Q: What does GGA-PBE give for V_Ta⁰ in TaNbO₅ (Cm) (supercell size: 28 atoms)?
A: The average outward relaxation of the first-neighbor shell around the defect is -0.080 Å and the maximum atomic displacement in the host lattice is 1.289 Å.

Q: What does GGA-PBE give for Sc_Ga⁰ (site 1 of 6) in ScAlGa₆O₁₂ (P1) (supercell size: 40 atoms)?
A: The average outward relaxation of the first-neighbor shell around the defect is 0.077 Å and the maximum atomic displacement in the host lattice is 0.112 Å.

Task: estimate the GGA-PBEsol result for a neutral N vacancy (site 1 of 8) in InGaAl6N8 (Pm) (32-atom cell).
Answer: average outward relaxation of the first-neighbor shell around the defect -0.063 Å and maximum atomic displacement in the host lattice 0.350 Å

Task: estimate the GGA-PBEsol result for a neutral In-on-Sc antisite in AuCu3-type ScIn3 (Pm-3m) (32-atom cell).
Answer: average outward relaxation of the first-neighbor shell around the defect 0.024 Å and maximum atomic displacement in the host lattice 0.024 Å

Task: estimate the r2SCAN+D3(BJ) result for V_W⁰ in WTaS₃Se (P3m1) (supercell size: 24 atoms).
Answer: average outward relaxation of the first-neighbor shell around the defect 0.026 Å and maximum atomic displacement in the host lattice 0.141 Å

Q: What does r2SCAN meta-GGA give for V_Nb⁰ (site 3 of 3) in NbMo (Cmm2) (supercell size: 24 atoms)?
A: The average outward relaxation of the first-neighbor shell around the defect is -0.030 Å and the maximum atomic displacement in the host lattice is 0.065 Å.

Q: What does GGA-PBEsol give for V_Sb⁰ in Sr₂SbCl (P3m1) (supercell size: 36 atoms)?
A: The average outward relaxation of the first-neighbor shell around the defect is -0.056 Å and the maximum atomic displacement in the host lattice is 0.229 Å.

Q: What does GGA-PBEsol give for V_W⁰ in tetragonal tungsten disilicide (I4/mmm) (supercell size: 27 atoms)?
A: The average outward relaxation of the first-neighbor shell around the defect is -0.031 Å and the maximum atomic displacement in the host lattice is 0.044 Å.

Task: estimate the GGA-PBEsol result for V_In⁰ in spinel zinc indate (supercell size: 28 atoms).
Answer: average outward relaxation of the first-neighbor shell around the defect 0.178 Å and maximum atomic displacement in the host lattice 0.206 Å

Q: What does GGA-PBE give for V_Pt⁰ in RhPt (P4/mmm) (supercell size: 32 atoms)?
A: The average outward relaxation of the first-neighbor shell around the defect is -0.061 Å and the maximum atomic displacement in the host lattice is 0.074 Å.

Task: estimate the r2SCAN meta-GGA result for a neutral Pd-on-Lu antisite in LuPd3 (Pm-3m) (32-atom cell).
Answer: average outward relaxation of the first-neighbor shell around the defect -0.049 Å and maximum atomic displacement in the host lattice 0.049 Å

Q: What does GGA-PBEsol give for a neutral Cl vacancy in Cs2AgInCl6 double perovskite (Fm-3m) (30-atom cell)?
A: The average outward relaxation of the first-neighbor shell around the defect is 0.032 Å and the maximum atomic displacement in the host lattice is 0.229 Å.

Task: estimate the DFT-LDA result for V_Si⁰ (site 3 of 4) in ordered Si₀.₅Ge₀.₃₇₅Sn₀.₁₂₅ (Pmm2) (supercell size: 32 atoms).
Answer: average outward relaxation of the first-neighbor shell around the defect -0.296 Å and maximum atomic displacement in the host lattice 0.443 Å

Q: What does GGA-PBEsol give for Ta_Ge⁰ in TaGe₂ (tantalum digermanide) (P3₂12) (supercell size: 27 atoms)?
A: The average outward relaxation of the first-neighbor shell around the defect is 0.008 Å and the maximum atomic displacement in the host lattice is 0.110 Å.

Task: estimate the GGA-PBEsol result for Cu_Cr⁰ in CuCrS₂ (copper chromium disulfide) (R3m) (supercell size: 28 atoms).
Answer: average outward relaxation of the first-neighbor shell around the defect 0.048 Å and maximum atomic displacement in the host lattice 0.222 Å

Q: What does GGA-PBEsol give for V_P⁰ in AlP (aluminum phosphide) (I4̄m2) (biaxial ε_∥ = -2% on (001), 32 atoms/cell)?
A: The average outward relaxation of the first-neighbor shell around the defect is -0.263 Å and the maximum atomic displacement in the host lattice is 0.363 Å.

Q: What does PBE+D3(BJ) give for W_Nb⁰ in NbWS₄ (P6̄m2) (supercell size: 24 atoms)?
A: The average outward relaxation of the first-neighbor shell around the defect is -0.036 Å and the maximum atomic displacement in the host lattice is 0.051 Å.

Q: What does GGA-PBEsol give for V_In⁰ in InAlNSb (P3m1) (supercell size: 36 atoms)?
A: The average outward relaxation of the first-neighbor shell around the defect is 0.527 Å and the maximum atomic displacement in the host lattice is 0.528 Å.

Q: What does GGA-PBE give for V_Ta⁰ in TaSiCSn (Pmm2) (supercell size: 32 atoms)?
A: The average outward relaxation of the first-neighbor shell around the defect is 0.136 Å and the maximum atomic displacement in the host lattice is 0.448 Å.

Q: What does GGA-PBEsol give for Sc_As⁰ in B1 scandium arsenide (supercell size: 32 atoms)?
A: The average outward relaxation of the first-neighbor shell around the defect is 0.175 Å and the maximum atomic displacement in the host lattice is 0.843 Å.

Task: estimate the GGA-PBE result for a neutral Bi vacancy (site 2 of 2) in Bi2TiMoO8 (C2) (24-atom cell).
Answer: average outward relaxation of the first-neighbor shell around the defect 0.265 Å and maximum atomic displacement in the host lattice 0.665 Å

Q: What does GGA-PBE give for Ge_Sn⁰ in ordered Sn₀.₁₂₅Ge₀.₂₅Si₀.₆₂₅ (R3m) (supercell size: 32 atoms)?
A: The average outward relaxation of the first-neighbor shell around the defect is -0.116 Å and the maximum atomic displacement in the host lattice is 0.130 Å.

Q: What does GGA-PBEsol give for a neutral Nb vacancy in TaNbN2 (P-3m1) (32-atom cell)?
A: The average outward relaxation of the first-neighbor shell around the defect is 0.041 Å and the maximum atomic displacement in the host lattice is 0.067 Å.

Q: What does r2SCAN meta-GGA give for V_C⁰ (site 1 of 4) in ordered Sn₀.₇₅Si₁.₂₅GeC (P3m1) (supercell size: 48 atoms)?
A: The average outward relaxation of the first-neighbor shell around the defect is -0.127 Å and the maximum atomic displacement in the host lattice is 0.188 Å.